1. isolated system of one neutral silver atom and one neutral lead atom, lowest electronic state found: scalar-relativistic r2SCAN highest occupied molecular orbital energy at a separation of 0.9 Å -6.42 eV, highest occupied molecular orbital energy at a separation of 1 Å -6.77 eV, highest occupied molecular orbital energy at a separation of 1.1 Å -5.84 eV, highest occupied molecular orbital energy at a separation of 1.2 Å -4.75 eV, highest occupied molecular orbital energy at a separation of 1.3 Å -4.94 eV, highest occupied molecular orbital energy at a separation of 1.4 Å -5.20 eV
2. isolated system of one neutral aluminum atom and one neutral argon atom, lowest electronic state found: scalar-relativistic r2SCAN highest occupied molecular orbital energy at a separation of 0.4 Å -4.62 eV, highest occupied molecular orbital energy at a separation of 0.45 Å -5.64 eV, highest occupied molecular orbital energy at a separation of 0.5 Å -4.70 eV, highest occupied molecular orbital energy at a separation of 0.6 Å -4.81 eV, highest occupied molecular orbital energy at a separation of 0.7 Å -3.93 eV, highest occupied molecular orbital energy at a separation of 0.8 Å -2.74 eV
3. isolated system of one neutral helium atom and one neutral nickel atom, lowest electronic state found: scalar-relativistic r2SCAN highest occupied molecular orbital energy at a separation of 0.25 Å -5.83 eV, highest occupied molecular orbital energy at a separation of 0.3 Å -5.92 eV, highest occupied molecular orbital energy at a separation of 0.35 Å -6.05 eV, highest occupied molecular orbital energy at a separation of 0.4 Å -6.19 eV, highest occupied molecular orbital energy at a separation of 0.45 Å -5.96 eV, highest occupied molecular orbital energy at a separation of 0.5 Å -5.75 eV
4. isolated system of one neutral silicon atom and one neutral zirconium atom, lowest electronic state found: scalar-relativistic r2SCAN highest occupied molecular orbital energy at a separation of 1.1 Å -3.11 eV, highest occupied molecular orbital energy at a separation of 1.2 Å -3.46 eV, highest occupied molecular orbital energy at a separation of 1.3 Å -3.56 eV, highest occupied molecular orbital energy at a separation of 1.4 Å -3.47 eV, highest occupied molecular orbital energy at a separation of 1.5 Å -3.16 eV, highest occupied molecular orbital energy at a separation of 1.6 Å -3.66 eV
5. isolated system of one neutral silicon atom and one neutral argon atom, lowest electronic state found: scalar-relativistic r2SCAN highest occupied molecular orbital energy at a separation of 2.8 Å -4.67 eV
6. an isolated pair of neutral Ti and I atoms, lowest electronic state found: scalar-relativistic r2SCAN highest occupied molecular orbital energy at a separation of 2 Å -3.27 eV, highest occupied molecular orbital energy at a separation of 2.2 Å -3.56 eV, highest occupied molecular orbital energy at a separation of 2.4 Å -3.90 eV
7. an isolated pair of neutral Ru and Te atoms, lowest electronic state found: scalar-relativistic r2SCAN highest occupied molecular orbital energy at a separation of 0.35 Å -4.27 eV, highest occupied molecular orbital energy at a separation of 0.4 Å -4.68 eV, highest occupied molecular orbital energy at a separation of 0.45 Å -3.97 eV, highest occupied molecular orbital energy at a separation of 0.5 Å -3.87 eV, highest occupied molecular orbital energy at a separation of 0.6 Å -3.43 eV, highest occupied molecular orbital energy at a separation of 0.7 Å -2.88 eV
8. isolated system of one neutral hydrogen atom and one neutral zirconium atom, lowest electronic state found: scalar-relativistic r2SCAN highest occupied molecular orbital energy at a separation of 1.2 Å -3.22 eV, highest occupied molecular orbital energy at a separation of 1.3 Å -3.23 eV, highest occupied molecular orbital energy at a separation of 1.4 Å -3.27 eV, highest occupied molecular orbital energy at a separation of 1.5 Å -3.33 eV
9. isolated system of one neutral magnesium atom and one neutral calcium atom, lowest electronic state found: scalar-relativistic r2SCAN highest occupied molecular orbital energy at a separation of 0.9 Å -2.91 eV, highest occupied molecular orbital energy at a separation of 1 Å -2.24 eV, highest occupied molecular orbital energy at a separation of 1.1 Å -2.63 eV, highest occupied molecular orbital energy at a separation of 1.2 Å -2.78 eV, highest occupied molecular orbital energy at a separation of 1.3 Å -2.90 eV, highest occupied molecular orbital energy at a separation of 1.4 Å -3.01 eV
10. isolated system of one neutral helium atom and one neutral iron atom, lowest electronic state found: scalar-relativistic r2SCAN highest occupied molecular orbital energy at a separation of 0.05 Å -4.49 eV, highest occupied molecular orbital energy at a separation of 0.07 Å -4.30 eV, highest occupied molecular orbital energy at a separation of 0.1 Å -3.59 eV, highest occupied molecular orbital energy at a separation of 0.125 Å -3.11 eV, highest occupied molecular orbital energy at a separation of 0.15 Å -2.77 eV, highest occupied molecular orbital energy at a separation of 0.2 Å -5.08 eV
11. isolated system of one neutral chlorine atom and one neutral nickel atom, lowest electronic state found: scalar-relativistic r2SCAN highest occupied molecular orbital energy at a separation of 0.5 Å -2.09 eV, highest occupied molecular orbital energy at a separation of 0.6 Å -5.67 eV, highest occupied molecular orbital energy at a separation of 0.7 Å -5.76 eV, highest occupied molecular orbital energy at a separation of 0.8 Å -5.88 eV, highest occupied molecular orbital energy at a separation of 0.9 Å -6.28 eV, highest occupied molecular orbital energy at a separation of 1 Å -6.11 eV
12. isolated system of one neutral lithium atom and one neutral strontium atom, lowest electronic state found: scalar-relativistic r2SCAN highest occupied molecular orbital energy at a separation of 0.35 Å -3.60 eV, highest occupied molecular orbital energy at a separation of 0.4 Å -3.49 eV, highest occupied molecular orbital energy at a separation of 0.45 Å -3.48 eV, highest occupied molecular orbital energy at a separation of 0.5 Å -3.41 eV, highest occupied molecular orbital energy at a separation of 0.6 Å -3.26 eV, highest occupied molecular orbital energy at a separation of 0.7 Å -3.05 eV
13. isolated system of one neutral lithium atom and one neutral palladium atom, lowest electronic state found: scalar-relativistic r2SCAN highest occupied molecular orbital energy at a separation of 0.1 Å -3.16 eV, highest occupied molecular orbital energy at a separation of 0.125 Å -3.17 eV, highest occupied molecular orbital energy at a separation of 0.15 Å -3.17 eV, highest occupied molecular orbital energy at a separation of 0.2 Å -3.19 eV, highest occupied molecular orbital energy at a separation of 0.25 Å -3.28 eV, highest occupied molecular orbital energy at a separation of 0.3 Å -3.39 eV
14. isolated system of one neutral selenium atom and one neutral iridium atom, lowest electronic state found: scalar-relativistic r2SCAN highest occupied molecular orbital energy at a separation of 1.4 Å -4.32 eV, highest occupied molecular orbital energy at a separation of 1.5 Å -4.42 eV, highest occupied molecular orbital energy at a separation of 1.6 Å -4.58 eV, highest occupied molecular orbital energy at a separation of 1.8 Å -4.99 eV, highest occupied molecular orbital energy at a separation of 2 Å -5.75 eV
15. isolated system of one neutral nitrogen atom and one neutral copper atom, lowest electronic state found: scalar-relativistic r2SCAN highest occupied molecular orbital energy at a separation of 1.5 Å -5.94 eV
16. isolated system of one neutral niobium atom and one neutral osmium atom, lowest electronic state found: scalar-relativistic r2SCAN highest occupied molecular orbital energy at a separation of 0.8 Å -3.34 eV, highest occupied molecular orbital energy at a separation of 0.9 Å -3.36 eV, highest occupied molecular orbital energy at a separation of 1 Å -3.26 eV, highest occupied molecular orbital energy at a separation of 1.1 Å -3.21 eV, highest occupied molecular orbital energy at a separation of 1.2 Å -3.33 eV, highest occupied molecular orbital energy at a separation of 1.3 Å -3.39 eV